First-principles data

Q: What does evGW0@r2SCAN give for AuCa2N (space group R3m)?
A: The calculated band gap is 0.91 eV.

Task: estimate the DFT-HSE06 result for YNi3Ag2 (space group P6/mmm).
Answer: enthalpy of formation 0.00 eV/atom

Q: What does DFT-r2SCAN give for FrNbN2 (space group Fd-3m)?
A: The cell volume per atom is 22.2 A^3/atom.

Q: What does DFT-PBEsol give for Pb4SSe2Te (space group R3m)?
A: The cell volume per atom is 28.8 A^3/atom.